At the r2SCAN+rVV10 level, the reaction SiHCl3(g) → SiHCl2* + Cl* (dissociative adsorption) at the two atoms of one dimer (bare Si and bare Si) on H-terminated Si(001)-(2×1) apart from the reaction site, with one Ge atom in the nearest equivalent top-layer site not bonded to the reaction site (2.36 nm² surface cell) shows a ΔZPE‡ (transition state minus adsorbed state) of -0.01 eV, a ZPE correction to the apparent activation barrier, measured from the separated reactants of 0.00 eV, a ZPE correction to the adsorption energy of the unreacted adsorbed state of 0.01 eV and a change in zero-point energy from the separated reactants to the product of 0.03 eV.
According to r2SCAN+rVV10, the etch step *WO2 + *F → WO2F(g) (the W is an adatom, and takes F from the terrace) on W(110) with 3.5×10¹⁴ cm⁻² F adsorbed on the terrace (1.13 nm² surface cell) has a zero-point energy correction to the barrier height of -0.01 eV.
According to r2SCAN+rVV10, the reaction SiHCl(g) + H* → SiH2Cl* (insertion in a surface bond) at a surface Si atom on H-covered 4H-SiC(0001) (0.98 nm² surface cell) has a ΔZPE‡ (transition state minus adsorbed state) of 0.02 eV, a ZPE correction to the apparent activation barrier, measured from the separated reactants of 0.04 eV, a ZPE correction to the adsorption energy of the unreacted adsorbed state of 0.02 eV and a change in zero-point energy from the separated reactants to the product of 0.09 eV.
According to r2SCAN+rVV10, the etch step *MoO + *O → MoO2(g) (the Mo is an adatom, and takes O from the terrace) on Mo(110) with 8.0 O per nm² on its terrace (1.12 nm² cell) has a ZPE(TS) − ZPE(IS), with IS the start of the reaction path of -0.04 eV.